cuprous ferrite (CuFeO2) in #29 was studied in r²SCAN+U, where its stabilisation energy of the lowest-energy order found (collinear or non-collinear) with respect to the candidate's own magnetic order equals 11.9 meV per magnetic atom, its noncollinear stabilization energy with the crystal structure held fixed equals 9.2 meV per magnetic atom, its angle between the nearest non-collinear spins equals 127 °, its noncollinear stabilization energy relative to the most stable collinear configuration equals 11.9 meV per magnetic atom, its noncoplanar stabilization energy relative to the most stable coplanar or collinear spin configuration equals 0.0 meV per magnetic atom and its energy gain of the most stable spin configuration, collinear or otherwise, over ferromagnetic alignment equals 186 meV per magnetic atom.